Compound, Space group, System, Method, Remark, ⁹¹Zr anisotropic hyperfine coupling constant b (A∥ = a + 2b) [MHz]
m-ZrO2, -, "O monovacancy neighboring a Sr substitutional on Zr (VO–SrZr), charge +1, spin 1/2, on the O site with 3 Zr at a mean 2.09 Å, about C1 symmetry, nucleus: Zr with 7 O at 2.03 to 2.26 Å, 2.17 Å from the atom with the most spin", r²SCAN on HSE06 geometries, this charge is never the stable one; the isotropic part lacks core polarization; in a test radical the isotropic part was over 25% off the all-electron value, -2.70
HfZrO4, #7, "Y substitutional on Zr neighboring a Ta substitutional on Hf (YZr–TaHf), polar orthorhombic phase, Hf and Zr in alternate (001) planes, charge -1, spin 1/2, about C1 symmetry, nucleus: Zr with 7 O at 2.05 to 2.25 Å, 3.46 Å from the atom with the most spin", HSE06 hybrid DFT, hardly checked against measurements for such a metal; the isotropic part lacks core polarization, -0.40